DFT results

Tc2PdPt8 (112) [C2/m] was studied in r²SCAN, where its E_surf equals 1.91 J/m2.
Within r²SCAN, Au4Cd10As (01-12) [R-3m] is found to have an E_surf of 0.61 J/m2.
V3GaC2 (20-21) [P63/mmc] was studied in r²SCAN, where its E_surf equals 2.17 J/m2.
Within r²SCAN+rVV10, BeSiP2 (110) [I-42d] is found to have an E_surf of 1.36 J/m2.
Ge2AsTe6 (20-1) [C2/c] was studied in r²SCAN+rVV10, where its E_surf equals 0.32 J/m2.
Within r²SCAN, Sc3IrZn2 (100) [Cmmm] is found to have an E_surf of 1.45 J/m2.
Sr2CaSi2N2 (110) [P21/m] was studied in r²SCAN, where its E_surf equals 0.87 J/m2.
Cu2GaAlTe4 (110) [I-4] was studied in r²SCAN+rVV10, where its E_surf equals 0.51 J/m2.